DFT results

## Mn6Al2GaSi3 (space group Immm)
PBEsol results
mean separation ⟨d⟩ between gallium and its 12 closest neighbors: 2.567 Å